{"compound": "SiHI2 on CH3-precovered (4.8 nm⁻²) Si-terminated tetragonal WSi2(112)", "system": "simulation cell of 1.24 nm² in the surface plane", "method": "RPBE//rev-vdW-DF2", "remark": "the same calculation in rev-vdW-DF2 missed its lab check on clean surfaces; the surface itself rearranges; the layer rearranges into a higher form than its reference, and a lower one may exist", "formation energy (against HI(g), SiH4(g) and H2(g)) [eV]": 0.38}
{"compound": "C_i near the SiO2/4H-SiC(0001) and (000-1) interfaces (structure model 3)", "system": "5.0 Å into the amorphous SiO2 from interface 2, the C face, (000-1), of 4H-SiC against SiO2, bonded to 1 O + 1 Si at charge +2, bonded to 1 O + 2 Si at charge -2, Fermi level at the VBM of 4H-SiC, against graphite", "method": "HISS", "remark": "one site in one model; includes a wider rearrangement of the stack; the defect moves or rebonds away from this site; not checked against measurements", "formation energy (charge -2) [eV]": 13.38}
{"compound": "Al(dmap)(CH3) adsorbed on Al/Cu-terminated θ-CuAl2(101)", "system": "dmap: 1-dimethylamino-2-propoxide", "method": "rev-vdW-DF2", "remark": "this method missed its lab check", "formation energy (against Al(s), CH4(g), H2O(g), NH3(g) and H2(g)) [eV]": 2.11}
{"compound": "near-interface V_O at Si(001)/SiO2, interface model 3", "system": "depth 0.4 Å from interface 1 into amorphous SiO2, site bonded to 2 Si, EF at VBM(Si), relative to gas-phase O2 molecules", "method": "HSE06 hybrid DFT", "remark": "one site in one model; not checked against measurements", "formation energy (charge +2) [eV]": 7.14, "formation energy (charge +1) [eV]": 7.41, "formation energy (charge 0) [eV]": 4.86}
{"compound": "AlH(CH3) adsorbed on Al-terminated RuAl(100) precovered with 1.9 PF3 per nm²", "system": "1.07 nm² cell", "method": "optB88-vdW//rev-vdW-DF2", "remark": "the same calculation in rev-vdW-DF2 missed its lab check on clean surfaces", "formation energy (against Al(s) and CH4(g)) [eV]": -0.33, "change in adsorption energy from the clean surface (positive if weaker) [eV]": -0.38}
{"compound": "SiH3SiH2 on Co/Si-terminated CoSi(100) with 3.4 preadsorbed CO per nm²", "system": "simulation cell of 1.17 nm² in the surface plane", "method": "rev-vdW-DF2", "remark": "this method missed its lab check on clean surfaces", "formation energy (against SiH4(g) and H2(g)) [eV]": -2.54, "change in adsorption energy from the clean surface (positive if weaker) [eV]": -0.11}
{"compound": "CF3C(O)CCO adsorbed on Rh(100)", "method": "RPBE//rev-vdW-DF2", "remark": "the same calculation in rev-vdW-DF2 missed its lab check", "formation energy (against H2O(g), CH4(g), HF(g) and H2(g)) [eV]": 8.66}
{"compound": "Al(N(CH3)2)(Me-amd) adsorbed on Al-terminated NiAl(100)", "system": "Me-amd: N,N'-dimethylacetamidinate", "method": "r2SCAN+rVV10//rev-vdW-DF2", "remark": "the same calculation in rev-vdW-DF2 missed its lab check", "formation energy (against Al(s), CH4(g), NH3(g) and H2(g)) [eV]": 2.63}
{"compound": "Rh(CH2CHCH2)(CO)/RhSi(011) (MnP-type, b < a < c setting, Si-terminated) with 6.3 Cl/nm² preadsorbed", "system": "simulation cell of 1.58 nm² in the surface plane", "method": "rev-vdW-DF2", "remark": "this method missed its lab check on clean surfaces", "formation energy (against Rh(s), CH4(g), H2O(g) and H2(g)) [eV]": 3.58}
{"compound": "nitrogen on the oxygen site near the Al2O3/GaN(0001) interface", "system": "1.8 Å into the amorphous Al2O3 from interface 2, the N face, (000-1), of GaN against Al2O3, at a site bonded to 3 Al, Fermi level at the VBM of GaN, against N2 molecules and O2 molecules", "method": "HISS", "remark": "one site in one model; not checked against measurements", "formation energy (charge +1) [eV]": 4.42, "formation energy (charge 0) [eV]": 5.25}
{"compound": "cyclic adsorbate cyclo[CCCHCH2CHCCHCH] on a Pt(111) slab", "method": "RPBE//rev-vdW-DF2", "remark": "the same calculation in rev-vdW-DF2 missed its lab check", "formation energy (against CH4(g) and H2(g)) [eV]": 11.55}
{"compound": "atomic H adsorbed on Ni-terminated δ-Ni2Si(100) (axes b < a < c) precovered with 7.6 H per nm²", "system": "simulation cell of 1.05 nm² in the surface plane", "method": "RPBE//rev-vdW-DF2", "remark": "the same calculation in rev-vdW-DF2 missed its lab check on clean surfaces", "formation energy (against H2(g)) [eV]": -0.04, "change in adsorption energy from the clean surface (positive if weaker) [eV]": 0.15}